Formula & System & Functional & Remark & Result \\
\hline
amorphous MoO3 with 4.1 OH per nm² (a model of molybdenum's native oxide) & tetrakis(dimethylamido)hafnium adsorbed on a full inhibitor layer of 3-hexyne (bound by hexyne + H* → C6H11*; 2.7 per nm²), less one molecule per cell,, 1.46 nm² cell & transition-state theory on optB88-vdW//r2SCAN+rVV10 & not checked against measurements; one patch of a glass that a learned potential made; with estimated vibrations & activation energy for molecular desorption from the Arrhenius equation at 250 °C 1.30 eV; common logarithm of k_des in s⁻¹ for the molecularly adsorbed species leaving intact at 150 °C 3.6; common logarithm of k_des in s⁻¹ for the molecularly adsorbed species leaving intact at 250 °C 6.6; common logarithm of k_des in s⁻¹ for the molecularly adsorbed species leaving intact at 350 °C 8.6 \\
O-precovered Mo(110) (θ = 0.5 ML, threefold hollows, 2×1 structure) & tricarbonyl(trimethylenemethane)ruthenium adsorbed, 1.12 nm² surface unit cell & transition-state theory on rev-vdW-DF2//r2SCAN+rVV10 & not checked against measurements; a lower, reacted state exists & activation energy for molecular desorption from the Arrhenius equation at 250 °C 0.65 eV; common logarithm of k_des in s⁻¹ for the molecularly adsorbed species leaving intact at 150 °C 11.3; common logarithm of k_des in s⁻¹ for the molecularly adsorbed species leaving intact at 250 °C 12.8 \\
a-Si3N4 with 4.3 NH2/nm² and 4.3 NH/nm² & MoCl5 adsorbed on a full inhibitor layer of phenol (bound by phenol → C6H5O* + H*; 1.7 per nm²), 1.16 nm² surface unit cell & transition-state theory on optB88-vdW//r2SCAN+rVV10 & not checked against measurements; one patch of a glass that a learned potential made; the slab has a lower form; with estimated vibrations & activation energy for molecular desorption from the Arrhenius equation at 400 °C 1.68 eV; common logarithm of k_des in s⁻¹ for the molecularly adsorbed species leaving intact at 250 °C 3.0; common logarithm of k_des in s⁻¹ for the molecularly adsorbed species leaving intact at 400 °C 6.7; common logarithm of k_des in s⁻¹ for the molecularly adsorbed species leaving intact at 550 °C 8.9 \\
OH-terminated amorphous SiO2 (4.1 OH nm⁻²) & tricarbonyl(trimethylenemethane)ruthenium adsorbed on a full inhibitor layer of benzoic acid (bound by PhCOOH + OH* → C7H5O2* + H2O; 3.4 per nm²), 1.45 nm² surface unit cell & transition-state theory on ωB97M-V//r2SCAN+rVV10 & not checked against measurements; one patch of a glass that a learned potential made; the slab has a lower form; with estimated vibrations & activation energy for molecular desorption from the Arrhenius equation at 250 °C 0.59 eV; common logarithm of k_des in s⁻¹ for the molecularly adsorbed species leaving intact at 150 °C 10.5; common logarithm of k_des in s⁻¹ for the molecularly adsorbed species leaving intact at 250 °C 11.9; common logarithm of k_des in s⁻¹ for the molecularly adsorbed species leaving intact at 350 °C 12.8 \\
OH-terminated amorphous HfO2 (6.7 OH nm⁻²) & HfCl4 adsorbed on a full inhibitor layer of benzoic acid (bound by PhCOOH + OH* → C7H5O2* + H2O; 5.0 per nm²), less one molecule per cell,, 1.19 nm² surface unit cell & transition-state theory on optB88-vdW//r2SCAN+rVV10 & not checked against measurements; one patch of a glass that a learned potential made; with estimated vibrations & activation energy for molecular desorption from the Arrhenius equation at 250 °C 0.56 eV; common logarithm of k_des in s⁻¹ for the molecularly adsorbed species leaving intact at 150 °C 9.7; common logarithm of k_des in s⁻¹ for the molecularly adsorbed species leaving intact at 250 °C 11.0; common logarithm of k_des in s⁻¹ for the molecularly adsorbed species leaving intact at 350 °C 11.9 \\
clean (0001) facet of Ru & (cyclopentadienyl)tris(dimethylamido)hafnium adsorbed on a full inhibitor layer of butyl(dimethylamino)dimethylsilane (bound by SiMe2(nBu)(NMe2) → SiC8H20N* + ½ H2; 1.9 per nm²), 1.57 nm² surface unit cell & transition-state theory on optB88-vdW//r2SCAN+rVV10 & not checked against measurements; with estimated vibrations & activation energy for molecular desorption from the Arrhenius equation at 250 °C 0.92 eV; common logarithm of k_des in s⁻¹ for the molecularly adsorbed species leaving intact at 150 °C 8.2; common logarithm of k_des in s⁻¹ for the molecularly adsorbed species leaving intact at 250 °C 10.3; common logarithm of k_des in s⁻¹ for the molecularly adsorbed species leaving intact at 350 °C 11.7 \\
bare TiN(100) surface & tricarbonyl(trimethylenemethane)ruthenium adsorbed on a full inhibitor layer of 1,3-diisopropylimidazol-2-ylidene (bound by IiPr → C9H15N2* + ½ H2; 1.7 per nm²), less one molecule per cell,, 1.78 nm² surface unit cell & transition-state theory on rev-vdW-DF2//r2SCAN+rVV10 & not checked against measurements; with estimated vibrations & activation energy for molecular desorption from the Arrhenius equation at 250 °C 0.99 eV; common logarithm of k_des in s⁻¹ for the molecularly adsorbed species leaving intact at 150 °C 7.9; common logarithm of k_des in s⁻¹ for the molecularly adsorbed species leaving intact at 250 °C 10.2; common logarithm of k_des in s⁻¹ for the molecularly adsorbed species leaving intact at 350 °C 11.7 \\
amorphous WO3 with 4.1 OH/nm² (model of the native oxide on W) & tricarbonyl(trimethylenemethane)ruthenium adsorbed on a full inhibitor layer of 3-hexyne (bound by hexyne + H* → C6H11*; 2.7 per nm²), 1.46 nm² surface unit cell & transition-state theory on optB88-vdW//r2SCAN+rVV10 & not checked against measurements; one patch of a glass that a learned potential made; with estimated vibrations & activation energy for molecular desorption from the Arrhenius equation at 250 °C 0.77 eV; common logarithm of k_des in s⁻¹ for the molecularly adsorbed species leaving intact at 150 °C 8.3; common logarithm of k_des in s⁻¹ for the molecularly adsorbed species leaving intact at 250 °C 10.1; common logarithm of k_des in s⁻¹ for the molecularly adsorbed species leaving intact at 350 °C 11.3 \\
bare Pt(111) & MoCl5 adsorbed on a full inhibitor layer of pyridine (bound by pyridine → C5H4N* + ½ H2; 4.2 per nm²), less one molecule per cell,, 1.67 nm² cell & transition-state theory on optB88-vdW//r2SCAN+rVV10 & not checked against measurements; the inhibitors move aside, over an unknown barrier; with estimated vibrations & activation energy for molecular desorption from the Arrhenius equation at 400 °C 1.68 eV; common logarithm of k_des in s⁻¹ for the molecularly adsorbed species leaving intact at 250 °C 1.9; common logarithm of k_des in s⁻¹ for the molecularly adsorbed species leaving intact at 400 °C 5.6; common logarithm of k_des in s⁻¹ for the molecularly adsorbed species leaving intact at 550 °C 7.9 \\
bare W(110) & triisobutylaluminium adsorbed on a full inhibitor layer of (dimethylamino)trimethylsilane (bound by SiMe3(NMe2) → SiC5H14N* + ½ H2; 2.0 per nm²), less one molecule per cell,, 1.48 nm² cell & transition-state theory on rev-vdW-DF2//r2SCAN+rVV10 & not checked against measurements; with estimated vibrations & activation energy for molecular desorption from the Arrhenius equation at 250 °C 1.76 eV; common logarithm of k_des in s⁻¹ for the molecularly adsorbed species leaving intact at 150 °C -0.3; common logarithm of k_des in s⁻¹ for the molecularly adsorbed species leaving intact at 250 °C 3.8; common logarithm of k_des in s⁻¹ for the molecularly adsorbed species leaving intact at 350 °C 6.5 \\
hydroxylated wz-ZnO(0001) slab with a bridging OH surface density of 5.6 nm⁻² & bis(cyclopentadienyl)ruthenium adsorbed, 1.08 nm² surface unit cell & transition-state theory on HSE06-D3(BJ)//r2SCAN+rVV10 & not checked against measurements; the polar slab has an unscreened field & activation energy for molecular desorption from the Arrhenius equation at 250 °C 0.73 eV; common logarithm of k_des in s⁻¹ for the molecularly adsorbed species leaving intact at 150 °C 7.4; common logarithm of k_des in s⁻¹ for the molecularly adsorbed species leaving intact at 250 °C 9.1; common logarithm of k_des in s⁻¹ for the molecularly adsorbed species leaving intact at 350 °C 10.2; common logarithm of k_des in s⁻¹ for the molecularly adsorbed species leaving intact at 450 °C 11.0 \\
disordered RuO2/Ru(0001) with 3.8 OH nm⁻², a stand-in for ruthenium's native oxide & bis(ethylcyclopentadienyl)ruthenium adsorbed on a full inhibitor layer of acetylacetone (enol) (bound by Hacac + OH* → C5H7O2* + H2O; 2.5 per nm²), 1.57 nm² surface unit cell & transition-state theory on rev-vdW-DF2//r2SCAN+rVV10 & not checked against measurements; its electronic state is in doubt; one patch of a glass that a learned potential made; with estimated vibrations & activation energy for molecular desorption from the Arrhenius equation at 250 °C 1.03 eV; common logarithm of k_des in s⁻¹ for the molecularly adsorbed species leaving intact at 150 °C 6.0; common logarithm of k_des in s⁻¹ for the molecularly adsorbed species leaving intact at 250 °C 8.4; common logarithm of k_des in s⁻¹ for the molecularly adsorbed species leaving intact at 350 °C 9.9 \\
bare NiAl(110) & butanethiol adsorbed, 0.92 nm² cell & transition-state theory on optB88-vdW//r2SCAN+rVV10 & not checked against measurements & activation energy for molecular desorption from the Arrhenius equation at 250 °C 0.76 eV; common logarithm of k_des in s⁻¹ for the molecularly adsorbed species leaving intact at 150 °C 8.6; common logarithm of k_des in s⁻¹ for the molecularly adsorbed species leaving intact at 250 °C 10.3; common logarithm of k_des in s⁻¹ for the molecularly adsorbed species leaving intact at 350 °C 11.5; common logarithm of k_des in s⁻¹ for the molecularly adsorbed species leaving intact at 450 °C 12.3 \\
amorphous Al2O3 with 7.2 × 10¹⁴ F atoms/cm² & tricarbonyl(trimethylenemethane)ruthenium adsorbed on a full inhibitor layer of aniline (bound by aniline → aniline*; 0.9 per nm²), 1.11 nm² surface unit cell & transition-state theory on ωB97M-V//r2SCAN+rVV10 & not checked against measurements; one patch of a glass that a learned potential made; the slab has a lower form; with estimated vibrations & activation energy for molecular desorption from the Arrhenius equation at 250 °C 0.63 eV; common logarithm of k_des in s⁻¹ for the molecularly adsorbed species leaving intact at 150 °C 10.0; common logarithm of k_des in s⁻¹ for the molecularly adsorbed species leaving intact at 250 °C 11.5; common logarithm of k_des in s⁻¹ for the molecularly adsorbed species leaving intact at 350 °C 12.4 \\
clean (111) facet of Cu & tricarbonyl(1,3-cyclohexadiene)ruthenium adsorbed on a full inhibitor layer of 3-hexyne (bound by hexyne → C6H9* + ½ H2; 2.7 per nm²), less one molecule per cell,, 1.48 nm² surface unit cell & transition-state theory on r2SCAN+rVV10 & not checked against measurements; the inhibitors move aside, over an unknown barrier; with estimated vibrations & activation energy for molecular desorption from the Arrhenius equation at 250 °C 0.74 eV; log10 of the prefactor of molecular desorption in s⁻¹ at 250 °C 18.1; common logarithm of k_des in s⁻¹ for the molecularly adsorbed species leaving intact at 150 °C 9.2; common logarithm of k_des in s⁻¹ for the molecularly adsorbed species leaving intact at 250 °C 10.9; common logarithm of k_des in s⁻¹ for the molecularly adsorbed species leaving intact at 350 °C 12.0 \\